{"compound": "orthorhombic AuZn₂", "space_group": "Cmcm", "method": "r2SCAN", "states at Fermi level with spin-orbit coupling [per eV per atom]": 0.25}
{"compound": "triclinic Mn₇(HPO₄)₄(PO₄)₂", "space_group": "P-1", "method": "r2SCAN+U", "gap slope with pressure [meV/GPa]": -4.7, "calculated gap slope with log volume [eV]": 0.45, "calculated least direct gap slope with log volume [eV]": -0.43, "log moment slope with log volume": 0.04, "hydrostatic bulk modulus [GPa]": 95.0}
{"compound": "rhombohedral Sr₃Mg₇Ag₂", "space_group": "R-3m", "method": "r2SCAN", "resistivity times mean free path along worst axis [×10⁻¹⁶ Ω m²]": 19.8}
{"compound": "NaZnUN3", "space_group": "P21/m", "method": "r2SCAN", "quadrupole coupling size (Zn) [MHz]": 37.8, "highest NQR line (Zn) [MHz]": 11.2, "field gradient Vzz (U) [×10²¹ V/m²]": 69.3, "field gradient's asymmetry (U)": 0.55}
{"compound": "rhombohedral K₄LiPa₃Se₈", "space_group": "R-3m", "method": "r2SCAN+rVV10", "volume [Å³ per atom]": 29.0}
{"compound": "orthorhombic CdGaCl₃", "space_group": "Pnma", "method": "r2SCAN+rVV10", "nearest neighbours (Cd–Cl) [Å]": 2.57, "nearest neighbours (Ga–Cl) [Å]": 2.78}
{"compound": "SrAg2Al2", "space_group": "P4/nmm", "method": "r2SCAN", "width of hyperbolic range [eV]": 0.00, "mean interband ε2 from 800 to 2500 nm": 32}
{"compound": "monoclinic Ba₆Te₃SI₂", "space_group": "C2/m", "method": "r2SCAN+rVV10", "field gradient Vzz (S) [×10²¹ V/m²]": -0.71, "field gradient's asymmetry (S)": 0.42, "quadrupole coupling size (S) [MHz]": 1.19, "highest NQR line (S) [MHz]": 0.611, "field gradient Vzz (I) [×10²¹ V/m²]": -4.66, "field gradient's asymmetry (I)": 0.00}
{"compound": "triclinic C₅H₆N₆S₄", "space_group": "P-1", "method": "r2SCAN+rVV10 shifted to the HSE06 gap", "refractive index at long wavelengths": 1.97, "electronic permittivity": 3.88, "refractive index at 589 nm": 2.04, "birefringence at long wavelengths": 0.456, "birefringence at 589 nm": 0.525, "Abbe number": 19}
{"compound": "orthorhombic Pd₃Ag₄Au₄", "space_group": "Immm", "method": "r2SCAN", "nearest neighbours (Ag–Au) [Å]": 2.83, "nearest neighbours (Au–Au) [Å]": 2.84, "nearest neighbours (Pd–Au) [Å]": 2.85, "nearest neighbours (Ag–Ag) [Å]": 2.86}
{"compound": "trigonal Sr₃Ti₂VO₈", "space_group": "P-3m1", "method": "r2SCAN+U", "mean Bader basin volume (Sr) [Å³]": 17.1, "mean Bader basin volume (Ti) [Å³]": 8.0, "mean Bader basin volume (V) [Å³]": 9.3, "mean Bader basin volume (O) [Å³]": 15.2}
{"compound": "monoclinic AgMgCr₂O₈", "space_group": "C2/m", "method": "r2SCAN", "electron density of states mass [m_e]": 8.5, "effective density of conduction states at 300 K [per cm³]": 6.2e+20, "distance to the next conduction band of its spin [eV]": 1.38, "hole mass [m_e]": 9.9, "hole density of states mass [m_e]": 13, "effective density of valence states at 300 K [per cm³]": 1.2e+21}
{"compound": "Ni2RhSb", "space_group": "P4/mmm", "method": "r2SCAN", "electrons per atom (filled shells, Ni 3d)": 8.9, "band centre from the Fermi level (filled shells, Ni 3d) [eV]": -1.80, "electrons per atom (filled shells, Rh 4d)": 8.5, "band centre from the Fermi level (filled shells, Rh 4d) [eV]": -2.91, "electrons per atom (filled shells, Sb 5s)": 1.6, "band centre from the Fermi level (filled shells, Sb 5s) [eV]": -10.89}
{"compound": "tetragonal Pd₁₂AgAl₃", "space_group": "P4/mmm", "method": "r2SCAN", "formation energy [eV per atom]": -0.46}
{"compound": "Li2Tl2IrO6", "space_group": "C2/m", "method": "r2SCAN", "mean Bader charge (Li) [e]": 0.91, "mean Bader charge (Tl) [e]": 1.38, "mean Bader charge (Ir) [e]": 1.90, "mean Bader charge (O) [e]": -1.08}
{"compound": "hexagonal Ra₂Zn₂Sb₂O", "space_group": "P6₃/mmc", "method": "r2SCAN+rVV10", "quadrupole coupling size (Sb) [MHz]": 272, "highest NQR line (Sb) [MHz]": 81.5, "field gradient Vzz (O) [×10²¹ V/m²]": 10.7, "field gradient's asymmetry (O)": 0.00, "quadrupole coupling size (O) [MHz]": 6.60, "highest NQR line (O) [MHz]": 1.98}
{"compound": "C6H18FeHgN4Sb2Se5", "space_group": "P-1", "method": "r2SCAN+rVV10", "elastic constant (C45) [GPa]": 0.0, "elastic constant (C46) [GPa]": 0.4, "elastic constant (C56) [GPa]": 0.6}
{"compound": "orthorhombic Fe₅Co₃", "space_group": "Pmmm", "method": "r2SCAN", "remark": "metallic, and in good metals electrons carry most of the heat", "bulk over shear modulus": 1.73, "longitudinal sound speed [km/s]": 6.54, "transverse sound speed [km/s]": 3.74, "mean sound speed [km/s]": 4.15, "Debye temperature [K]": 549, "minimum lattice thermal conductivity [W/(m K)]": 1.5}
{"compound": "monoclinic Ta₂VMo₆", "space_group": "C2/m", "method": "r2SCAN", "width of hyperbolic range [eV]": 0.00, "mean interband ε2 from 800 to 2500 nm": 48}
{"compound": "monoclinic TiVO₄", "space_group": "P2₁/c", "method": "r2SCAN+U", "shear modulus [GPa]": 123, "Young's modulus [GPa]": 318, "Poisson ratio": 0.29, "density [g/cm³]": 4.45, "hydrostatic bulk modulus [GPa]": 249, "universal anisotropy index": 1.2}
{"compound": "monoclinic Rb₂ScSi₄O₁₀F", "space_group": "P2₁/m", "method": "r2SCAN", "mean Bader basin volume (Rb) [Å³]": 25.4, "mean Bader basin volume (Sc) [Å³]": 8.4, "mean Bader basin volume (Si) [Å³]": 2.8, "mean Bader basin volume (O) [Å³]": 17.5, "mean Bader basin volume (F) [Å³]": 15.8}
{"compound": "ZrNiRuIn", "space_group": "F-43m", "method": "r2SCAN", "interband ε2 (3 eV)": 14, "interband ε2 (5 eV)": 9.1}
{"compound": "trigonal Sr₆NiPt", "space_group": "P-31c", "method": "r2SCAN", "magnetic moment [μB per atom]": 0.01}
{"compound": "monoclinic Fe(AsF₃)₂(AsF₆)₂", "space_group": "P2₁/c", "method": "r2SCAN+U+rVV10", "site moments (Fe) [μB]": 3.49}